Within GGA-PBE, a (010)-oriented surface of Ta2O5 [Cmmm, orthorhombic] (6.6 Å thick film) is found to have a γ_surf of 0.62 J/m2. Within MACE-MPA-0 (machine-learned potential), a (001)-oriented surface of CuNi3Sn2 [Immm, orthorhombic] (12.8 Å thick film) is found to have a γ_surf of 0.83 J/m2. A (110)-oriented surface of TiN (9.0 Å thick film) was studied in GGA-PBEsol (remark: doubtful: it includes the strain energy of another functional's geometry), where its γ_surf equals 2.92 J/m2. A (010)-oriented surface of SnGeSb2Te5 [Cm, monoclinic] (12.4 Å thick film) was studied in MS2 (remark: doubtful: it includes the strain energy of another functional's geometry), where its γ_surf equals 0.21 J/m2. The (100) surface of Ti3CN2 [P21/m] (15.7 Å film) was studied in MACE-MPA-0 (machine-learned potential), where its γ_surf equals 3.01 J/m2. Within r²SCAN, a (100)-oriented surface of NbMo5 [P2/m, monoclinic] (11.0 Å thick film) is found to have a γ_surf of 3.29 J/m2. Within revPBE, a (001)-oriented surface of NaBiO2 [C2/c, monoclinic] (4.8 Å thick film) is found to have a γ_surf of 0.23 J/m2. Within rev-vdW-DF2, a (10-10)-oriented surface of MoCrC2 [P-3m1, trigonal] (9.7 Å thick film) (remark: doubtful: it includes the strain energy of another functional's geometry) is found to have a γ_surf of 2.59 J/m2. Within RPBE, a (10-10)-oriented surface of Ga3AlIn2N6 [P31m, trigonal] (14.8 Å thick film) (remark: doubtful: it includes the strain energy of another functional's geometry) is found to have a γ_surf of 1.32 J/m2. Within r²SCAN, a (010)-oriented surface of AuCuSn2 [Imm2, orthorhombic] (10.7 Å thick film) (remark: doubtful: it includes the strain energy of another functional's geometry) is found to have a γ_surf of 1.07 J/m2. Within GGA-PBE, a (110)-oriented surface of ZrPtSi [F-43m, cubic] (10.7 Å thick film) (remark: doubtful: it includes the strain energy of another functional's geometry) is found to have a γ_surf of 1.97 J/m2. A (11-20)-oriented surface of ordered Ga0.4Al0.6As0.8Sb0.2 [R3m, rhombohedral] (8.2 Å thick film) was studied in PET-OMat-S (machine-learned potential), where its γ_surf equals 0.58 J/m2. Within GGA-PBEsol, the (11-20) surface of GaAlSb2 [P3m1] (8.7 Å film) is found to have a γ_surf of 0.53 J/m2. The (11-20) surface of CoNiSi4 [R-3m] (7.5 Å film) was studied in GGA-PBE (remark: doubtful: it includes the strain energy of another functional's geometry), where its γ_surf equals 1.51 J/m2. A (001)-oriented surface of Mo (6.3 Å thick film) was studied in spline MEAM (force field), where its γ_surf equals 2.85 J/m2. As measured, Mo (Im-3m) has a mean surface energy of 1.96 J/m² (solid-vapor, at the melting point). A (10-10)-oriented surface of GaN (11.0 Å thick film) was studied in MACE-MPA-0 (machine-learned potential), where its γ_surf equals 1.50 J/m2. Within GGA-PBEsol, a (11-20)-oriented surface of PtSeTe [P3m1, trigonal] (5.9 Å thick film) is found to have a γ_surf of 0.86 J/m2. Within RPBE, a (010)-oriented surface of ordered In0.8Ga0.2As [Imm2, orthorhombic] (10.8 Å thick film) (remark: doubtful: it includes the strain energy of another functional's geometry) is found to have a γ_surf of 0.36 J/m2. Within SevenNet-l3i5 (machine-learned potential), a (101)-oriented surface of FeO [P4_2/mmc, tetragonal] (7.3 Å thick film) (remark: not the ground state) is found to have a γ_surf of 0.80 J/m2. Within MS2, a (11-20)-oriented surface of GeSi4C [P3m1, trigonal] (7.2 Å thick film) (remark: doubtful: it includes the strain energy of another functional's geometry) is found to have a γ_surf of 1.04 J/m2. Within GGA-PBE, a (100)-oriented surface of ordered CoGe0.5Si0.5 [P2_1, monoclinic] (13.6 Å thick film) is found to have a γ_surf of 1.44 J/m2. A (110)-oriented surface of Si3C [Imm2, orthorhombic] (6.5 Å thick film) was studied in Tersoff (force field), where its γ_surf equals 2.13 J/m2. A (001)-oriented surface of Co2Cu [P2/m, monoclinic] (18.2 Å thick film) was studied in rev-vdW-DF2 (remark: doubtful: it includes the strain energy of another functional's geometry), where its γ_surf equals 1.93 J/m2. Within DFT-LDA, a (11-20)-oriented surface of PtAs [P6_3/mmc, hexagonal] (7.8 Å thick film) (remark: doubtful: it includes the strain energy of another functional's geometry) is found to have a γ_surf of 0.77 J/m2.